At the RPBE on r2SCAN geometries level, one impact of a neutral 25 eV Xe atom on clean Si(100)-p(2×2) asymmetric-dimer surface after addition of 13.5 F/nm² (perpendicular incidence, aimed 0.1 Å off the highest Si atom, path 1.30 Å from F (0.8 Å above the top) and 1.50 Å from F (0.6 Å above the top), substrate at 0 K, at maximum force on the projectile) (remark: not checked against measurements; one trajectory, not a mean) shows a relative potential energy (reference: substrate at rest, projectile far from the surface) of 9.38 eV.